Simulation summary

- HgIn<sub>4</sub>P<sub>4</sub>S (11-20) surface (space group R3m, rhombohedral), 8.3 Å slab: DFT-r2SCAN electron affinity 3.96 eV
- Rb<sub>2</sub>NiH<sub>4</sub> (1 0 0) surface (space group I4/mmm, tetragonal), 14.6 Å slab: DFT-HSE06 electron affinity 1.66 eV
- B2 CoFe (space group Pm-3m), Cd substituting for Co, 1 in 16: DFT-r2SCAN length of lattice vector a 2.862 Å, average bond length at the dopant site (8 nearest neighbors) 2.571 Å, ΔV<sub>atom</sub>/V<sub>atom</sub> 2.509 %
- Bi2PoSe2 (space group R3m), sheet, 3 layers: vdW-DF-C09 cleaving energy 0.64 J/m²
- Sc<sub>6</sub>Se<sub>5</sub>S (space group C2/m, monoclinic): SevenNet-l3i5 (machine-learned potential) (remark: without LO-TO splitting) highest Γ-point phonon frequency 349 1/cm
- Hf2Co2Zn, (010) film, about 10 Å thick (on the ordered crystal's own axes), with Ni for the outermost Co: DFT-HSE06 electronic DOS in a window of about ±0.2 eV centered on the Fermi energy 0.557 states/eV per atom
- W3VS4Te4 (space group P3m1): DFT-PBEsol spin polarisation in the vicinity of the Fermi level -20.53 %, highest spin magnetic moment among all atomic sites 0.971 μB
- Ba2TiTaO6 (space group Fm-3m), W substituting for Ta, 1 in 4: r2SCAN+rVV10 electronic DOS in a window of about ±0.4 eV centered on the Fermi energy 0.240 states/eV per atom
- Ni<sub>15</sub>Sn<sub>4</sub>Sb (space group P4/mmm, tetragonal), substitutional Bi on the Sn site (site 1 of 2), 25% Bi substitution: vdW-DF-cx (remark: doubtful: the average over energy may be far from the value at the Fermi level itself, and can even change the other way) electronic DOS in a window of about ±0.4 eV centered on the Fermi energy 0.683 states/eV per atom
- SrAg<sub>2</sub>GeS<sub>4</sub> (1 1 0) surface (space group Pmn2<sub>1</sub>, orthorhombic), 10.6 Å slab: DFT-r2SCAN ionization potential (IP) 5.14 eV
- Ti<sub>4</sub>Co<sub>7</sub>Ge<sub>6</sub> (space group Im-3m, cubic), substitutional vanadium on the Ge site, on 1 of 12 sublattice sites: DFT-PBEsol electronic DOS in a window of about ±0.4 eV centered on the Fermi energy 0.748 states/eV per atom
- K<sub>2</sub>PdCdHgCl<sub>8</sub> (space group Cm, monoclinic): DFT-PBEsol (remark: doubtful) conduction-band effective mass 2.42 mₑ
- Na<sub>6</sub>CdGe<sub>2</sub> (space group C2/m, monoclinic): r2SCAN+SOC volume 26.1 Å³/atom
- ZnV2O6 (space group C2): DFT (LDA) (remark: doubtful: it includes the strain energy of another functional's geometry) E<sub>form</sub> -2.40 eV/atom
- CrAs<sub>2</sub> (chromium diarsenide) (space group Cmc2<sub>1</sub>, orthorhombic), (1 1 0)-oriented surface, 8.8 Å slab: DFT-HSE06 electron work function 4.18 eV
- Ti<sub>2</sub>NbRuAl<sub>4</sub> (space group Pmmm, orthorhombic), substitutional W on the Nb site, on 1 of 4 sublattice sites: DFT-r2SCAN substitution energy E<sub>sub</sub> 0.77 eV
- IrRhCoNi (11-20) surface (space group R3m, rhombohedral), 7.9 Å slab: DFT (LDA) electron work function 4.71 eV
- Cu11Al (space group P-62m), (10-10) surface, 3.8 Å film: BEEF-vdW electronic DOS in a window of about ±0.2 eV centered on the Fermi energy 0.349 states/eV per atom
- MoNi<sub>3</sub> (space group P6<sub>3</sub>/mmc, hexagonal), substitutional W on the Mo site, on 1 of 6 sublattice sites: AM05 (remark: doubtful: it includes the strain energy of another functional's geometry) substitution energy E<sub>sub</sub> -0.02 eV
- SnGe3Se3Te (space group Cm), (010) surface, 8.1 Å film: DFT-HSE06 calculated bandgap energy 1.34 eV
- Ni<sub>5</sub>As<sub>2</sub> (1 1 0) surface (space group Ibam, orthorhombic), 10.3 Å slab: DFT (LDA) electronic DOS in a window of about ±0.2 eV centered on the Fermi energy 0.729 states/eV per atom
- 2H-niobium ditelluride, ultrathin sheet, layer number N = 1: DFT (LDA) cleaving energy 0.45 J/m²
- TlSnCl3 (space group R-3), neutral Tl-on-Sn antisite, 30-atom cell: MS-PBEl net spin magnetisation per cell 1.002 μB, highest spin magnetic moment among all atomic sites 0.353 μB
- PdAuSnSb (11-20) surface (space group P3m1, trigonal), 8.4 Å slab: r2SCAN+SOC (remark: doubtful: it includes the strain energy of another functional's geometry) surface formation energy 0.75 J/m²